First-principles data

Q: What does HSE06 (partly with r2SCAN force constants) + T-matrix and Boltzmann transport give for a Te-on-C substitution in zincblende SiC (q = +1, 1 unpaired spin, defect density 1e20 cm⁻³, without phonon-carrier scattering) (remark: the same calculation in r2SCAN missed its lab check on dopants that give free carriers; leaves out scattering by the defect's spin or reorientation; may not be converged in the phonon mesh)?
A: The LTC at 300 K with the defect modelled solely by its mass difference ΔM is 193 W/(m K).

Task: estimate the HSE06 (partly with r2SCAN force constants) + T-matrix and Boltzmann transport result for a Zr-on-Al substitution in α-Al2O3 (R-3c, no. 167) (defects of charge +1 at 1×10²⁰ cm⁻³, no scattering by free electrons or holes, mean over crystal directions) (remark: the same calculation in r2SCAN missed its lab check on dopants that give free carriers; the defect's scattering is probably a little low).
Answer: lattice thermal conductivity at 300 K with defect scattering from force-constant changes only 31.1 W/(m K)

Task: estimate the r2SCAN + T-matrix and Boltzmann transport result for a F-on-As substitution in GaAs (1E20 defects/cm3 of charge +2, F relaxes away from the ideal site, phonon scattering by carriers not included) (remark: this method missed its lab check on dopants that give free carriers; the defect's scattering is probably a little low).
Answer: lattice thermal conductivity at 300 K with defect scattering from force-constant changes only 17.0 W/(m K)

Q: What does HSE06 (partly with r2SCAN force constants) + T-matrix and Boltzmann transport give for a Mg-on-In substitution in InN (defects of charge -1 at 1×10²⁰ cm⁻³, no scattering by free electrons or holes, mean over crystal directions) (remark: the same calculation in r2SCAN missed its lab check on dopants that give free carriers; the defect's scattering is probably a little low)?
A: The lattice thermal conductivity at 300 K with defect scattering from force-constant changes only is 105 W/(m K).

Task: estimate the PBEsol (partly with r2SCAN force constants) + T-matrix and Boltzmann transport result for a Ge-on-Sb substitution in GaSb (1×10²⁰ cm⁻³ of defects in the -1 charge state, neglecting phonon-carrier scattering) (remark: the same calculation in r2SCAN missed its lab check on dopants that give free carriers; the defect's scattering is probably a little low; the host's gap nearly or wholly closes in this functional).
Answer: lattice thermal conductivity at 300 K with defect scattering from force-constant changes only 27.7 W/(m K)

Task: estimate the PBEsol (partly with r2SCAN force constants) + T-matrix and Boltzmann transport result for an Ir substitutional in Si (1×10²⁰ cm⁻³ of defects in the +1 charge state, neglecting phonon-carrier scattering) (remark: the same calculation in r2SCAN missed its lab check on dopants that give free carriers; from a small supercell, whose images affect the defect strongly).
Answer: phonon thermal conductivity at 300 K with mean free paths limited to 20 nm by boundary scattering 11.5 W/(m K), phonon thermal conductivity at 300 K with mean free paths limited to 100 nm by boundary scattering 20.6 W/(m K) and phonon thermal conductivity at 300 K with mean free paths limited to 1000 nm by boundary scattering 29.1 W/(m K)

Task: estimate the r2SCAN + T-matrix and Boltzmann transport result for a Sc-on-Sn substitution in cassiterite (SnO2) (direction-averaged, defect charge -1, carrier-phonon scattering not included) (remark: this method missed its lab check on dopants that give free carriers; the defect's scattering is probably a little low).
Answer: κ_L at 300 K with 1 × 10¹⁷ defects/cm³ 47.1 W/(m K), κ_L at 300 K with 1 × 10¹⁸ defects/cm³ 47.1 W/(m K), k_L (300 K, defect conc. 1e19 cm⁻³) 46.5 W/(m K), 300 K lattice thermal conductivity at a defect density of 1E20 cm-3 42.0 W/(m K) and κ_lat(300 K) at a defect concentration of 1×10²¹ cm⁻³ 26.4 W/(m K)

Task: estimate the r2SCAN + T-matrix and Boltzmann transport result for a N-on-O substitution in ZnO (defects of charge -1 at 1×10²⁰ cm⁻³, no scattering by free electrons or holes, mean over crystal directions) (remark: this method missed its lab check on dopants that give free carriers; the defect's scattering is probably a little low).
Answer: lattice thermal conductivity at 300 K with defect scattering from force-constant changes only 45.3 W/(m K)

Task: estimate the r2SCAN + T-matrix and Boltzmann transport result for B on Ga's site in alpha-Ga2O3 (R-3c) (neutral, B relaxed off the site, 1e20 defects/cm³, averaged over directions) (remark: this method missed its lab check; the change in the bonds probably reaches beyond the atoms calculated).
Answer: LTC at 300 K with the defect modelled solely by its mass difference ΔM 15.8 W/(m K) and lattice thermal conductivity at 300 K with defect scattering from force-constant changes only 13.7 W/(m K)

Task: estimate the r2SCAN + T-matrix and Boltzmann transport result for Al in an interstitial position in cubic diamond (C) (defects of charge -1, ignoring scattering from mobile carriers) (remark: this method missed its lab check on dopants that give free carriers).
Answer: κ_L at 300 K with 1 × 10¹⁷ defects/cm³ 2310 W/(m K), κ_L at 300 K with 1 × 10¹⁸ defects/cm³ 2110 W/(m K), k_L (300 K, defect conc. 1e19 cm⁻³) 1300 W/(m K) and 300 K lattice thermal conductivity at a defect density of 1E20 cm-3 509 W/(m K)

Task: estimate the r2SCAN + T-matrix and Boltzmann transport result for an As-on-B substitution in zincblende BP (1×10²⁰ cm⁻³ of defects in the +2 charge state, neglecting phonon-carrier scattering) (remark: this method missed its lab check on dopants that give free carriers).
Answer: phonon thermal conductivity at 300 K with mean free paths limited to 20 nm by boundary scattering 26.7 W/(m K), phonon thermal conductivity at 300 K with mean free paths limited to 100 nm by boundary scattering 58.3 W/(m K) and phonon thermal conductivity at 300 K with mean free paths limited to 1000 nm by boundary scattering 96.9 W/(m K)

Task: estimate the PBEsol (partly with r2SCAN force constants) + T-matrix and Boltzmann transport result for As on Si's site in β-Si3N4 (P63/m) (charge +1, no free-carrier scattering, 1e20 defects/cm³, averaged over directions) (remark: the same calculation in r2SCAN missed its lab check on dopants that give free carriers; the defect's scattering is probably a little low; this method makes the pure crystal's conductivity far too high).
Answer: lattice thermal conductivity at 300 K with defect scattering from force-constant changes only 150 W/(m K)

Task: estimate the r2SCAN + T-matrix and Boltzmann transport result for P in an interstitial position in c-BN (defects of charge +1, ignoring scattering from mobile carriers) (remark: this method missed its lab check on dopants that give free carriers; the defect's scattering is probably a little low).
Answer: κ_L at 300 K with 1 × 10¹⁷ defects/cm³ 811 W/(m K), κ_L at 300 K with 1 × 10¹⁸ defects/cm³ 779 W/(m K), k_L (300 K, defect conc. 1e19 cm⁻³) 592 W/(m K) and 300 K lattice thermal conductivity at a defect density of 1E20 cm-3 247 W/(m K)

Task: estimate the HSE06 (partly with r2SCAN force constants) + T-matrix and Boltzmann transport result for a H-on-O substitution in m-HfO2 (three-coordinate oxygen site, charge state +1, without electron-phonon scattering, orientationally averaged) (remark: the same calculation in r2SCAN missed its lab check on dopants that give free carriers; the defect's scattering is probably a little low; the host's anharmonic force constants fit less well than usual).
Answer: κ_L at 300 K with 1 × 10¹⁷ defects/cm³ 13.1 W/(m K), κ_L at 300 K with 1 × 10¹⁸ defects/cm³ 13.0 W/(m K), k_L (300 K, defect conc. 1e19 cm⁻³) 12.9 W/(m K), 300 K lattice thermal conductivity at a defect density of 1E20 cm-3 12.1 W/(m K) and κ_lat(300 K) at a defect concentration of 1×10²¹ cm⁻³ 8.37 W/(m K)

Task: estimate the HSE06 (partly with r2SCAN force constants) + T-matrix and Boltzmann transport result for Ta on Al's site in zinc-blende AlP (F-43m) (neutral, 2 unpaired electrons, 1e20 defects/cm³) (remark: the same calculation in r2SCAN missed its lab check; leaves out scattering by the defect's spin or reorientation).
Answer: LTC at 300 K with the defect modelled solely by its mass difference ΔM 40.2 W/(m K) and lattice thermal conductivity at 300 K with defect scattering from force-constant changes only 76.4 W/(m K)

Task: estimate the HSE06 (partly with r2SCAN force constants) + T-matrix and Boltzmann transport result for Zn in an interstitial position in GaP (1×10²⁰ cm⁻³ of defects in the +2 charge state, neglecting phonon-carrier scattering) (remark: the same calculation in r2SCAN missed its lab check on dopants that give free carriers; the defect's scattering is probably a little low).
Answer: phonon thermal conductivity at 300 K including only the defect's force-constant perturbation and not its mass 63.1 W/(m K)

Q: What does r2SCAN + T-matrix and Boltzmann transport give for an O-on-P substitution in InP (defects of charge -1, ignoring scattering from mobile carriers) (remark: this method missed its lab check on dopants that give free carriers; the defect's scattering is probably a little low)?
A: The κ_L at 300 K with 1 × 10¹⁷ defects/cm³ is 64.0 W/(m K), the κ_L at 300 K with 1 × 10¹⁸ defects/cm³ is 62.3 W/(m K), the k_L (300 K, defect conc. 1e19 cm⁻³) is 51.4 W/(m K), the 300 K lattice thermal conductivity at a defect density of 1E20 cm-3 is 28.8 W/(m K) and the κ_lat(300 K) at a defect concentration of 1×10²¹ cm⁻³ is 13.3 W/(m K).

Task: estimate the r2SCAN + T-matrix and Boltzmann transport result for a F-on-N substitution in GaN (defects of charge +2 at 1×10²⁰ cm⁻³, no scattering by free electrons or holes, mean over crystal directions) (remark: this method missed its lab check on dopants that give free carriers; the defect's scattering is probably a little low).
Answer: lattice thermal conductivity at 300 K with defect scattering from force-constant changes only 119 W/(m K)

Task: estimate the r2SCAN + T-matrix and Boltzmann transport result for F in an interstitial position in rhombohedral ZnInGaO4 (R3m, no. 160) (ordered host, 1×10²⁰ defects per cm³ in charge state -1, excluding free-carrier scattering) (remark: this method missed its lab check on dopants that give free carriers; the defect's scattering is probably a little low; the real, disordered material conducts heat much less well).
Answer: κ_lat perpendicular to c at 300 K 22.6 W/(m K) and lattice thermal conductivity along the c axis at 300 K 17.6 W/(m K)

Task: estimate the r2SCAN + Boltzmann transport (3- and 4-phonon and isotope scattering) result for monoclinic ZrO2 (P21/c) (averaged over directions) (remark: not checked against measurements; the host's anharmonic force constants fit less well than usual).
Answer: phonon thermal conductivity at 300 K with mean free paths limited to 20 nm by boundary scattering 5.22 W/(m K), phonon thermal conductivity at 300 K with mean free paths limited to 100 nm by boundary scattering 7.69 W/(m K) and phonon thermal conductivity at 300 K with mean free paths limited to 1000 nm by boundary scattering 10.0 W/(m K)

Task: estimate the HSE06 (partly with r2SCAN force constants) + T-matrix and Boltzmann transport result for a Sb-on-Al substitution in AlN (defects of charge +2 at 1×10²⁰ cm⁻³, no scattering by free electrons or holes, mean over crystal directions) (remark: the same calculation in r2SCAN missed its lab check on dopants that give free carriers; the defect's scattering is probably a little low).
Answer: phonon thermal conductivity at 300 K with mean free paths limited to 20 nm by boundary scattering 27.9 W/(m K), phonon thermal conductivity at 300 K with mean free paths limited to 100 nm by boundary scattering 54.9 W/(m K) and phonon thermal conductivity at 300 K with mean free paths limited to 1000 nm by boundary scattering 83.1 W/(m K)

Task: estimate the PBEsol (partly with r2SCAN force constants) + T-matrix and Boltzmann transport result for a La-on-Mg substitution in MgO (defects of charge +1, ignoring scattering from mobile carriers) (remark: the same calculation in r2SCAN missed its lab check on dopants that give free carriers; the defect's scattering is probably a little low).
Answer: κ_L at 300 K with 1 × 10¹⁷ defects/cm³ 54.2 W/(m K), κ_L at 300 K with 1 × 10¹⁸ defects/cm³ 53.7 W/(m K), k_L (300 K, defect conc. 1e19 cm⁻³) 50.0 W/(m K), 300 K lattice thermal conductivity at a defect density of 1E20 cm-3 34.4 W/(m K) and κ_lat(300 K) at a defect concentration of 1×10²¹ cm⁻³ 13.2 W/(m K)

Q: What does HSE06 (partly with r2SCAN force constants) + T-matrix and Boltzmann transport give for a S substitutional in Ge (q = +1, 1 unpaired spin, defect density 1e20 cm⁻³, without phonon-carrier scattering) (remark: the same calculation in r2SCAN missed its lab check on dopants that give free carriers; leaves out scattering by the defect's spin or reorientation; from a small supercell, whose images affect the defect strongly)?
A: The phonon thermal conductivity at 300 K with mean free paths limited to 20 nm by boundary scattering is 6.82 W/(m K), the phonon thermal conductivity at 300 K with mean free paths limited to 100 nm by boundary scattering is 12.3 W/(m K) and the phonon thermal conductivity at 300 K with mean free paths limited to 1000 nm by boundary scattering is 18.6 W/(m K).

Q: What does PBEsol (partly with r2SCAN force constants) + T-matrix and Boltzmann transport give for a B-on-Zn substitution in ZnSe (defects of charge +1, ignoring scattering from mobile carriers) (remark: the same calculation in r2SCAN missed its lab check on dopants that give free carriers; the defect's scattering is probably a little low)?
A: The κ_L at 300 K with 1 × 10¹⁷ defects/cm³ is 18.1 W/(m K), the κ_L at 300 K with 1 × 10¹⁸ defects/cm³ is 18.1 W/(m K), the k_L (300 K, defect conc. 1e19 cm⁻³) is 17.6 W/(m K), the 300 K lattice thermal conductivity at a defect density of 1E20 cm-3 is 14.7 W/(m K) and the κ_lat(300 K) at a defect concentration of 1×10²¹ cm⁻³ is 8.16 W/(m K).